Calculated properties

Task: estimate the the study of adsorption in HSE06+D4 (starting from r²SCAN's structures) result for a (001) slab of Ni₁₀Cu₂Zn₄N₃ [I4/mmm, no. 139].
Answer: energy change on nitrogen adsorption using the HSE06 hybrid functional with Grimme's D4 dispersion 0.38 eV, energy change on oxygen adsorption using the HSE06 hybrid functional with Grimme's D4 dispersion 0.33 eV and HSE06-D4 adsorption energy of N relative to that of O 0.05 eV

Task: estimate the the study of adsorption in HSE06+D4 (starting from r²SCAN's structures) result for the (110) surface of Hf15Ge16 [Cm].
Answer: energy change on nitrogen adsorption using the HSE06 hybrid functional with Grimme's D4 dispersion -1.11 eV